Simulation summary

TASK run on a Ga dangling bond (backed by two As and one O) with added O near the interface of Al2O3 on cation-terminated In0.5Ga0.5As(001), 0.4 Å into the In0.5Ga0.5As from interface 1, the upper cation-terminated (001) face of In0.5Ga0.5As against Al2O3 (remark: one site in one model; a metastable level in HSE06; a lower structure may be missing; the passivant also bonds to other atoms; the same calculation in HSE06 missed its lab check) finished: +1/0 trap level above the In0.5Ga0.5As valence band edge = 0.17 eV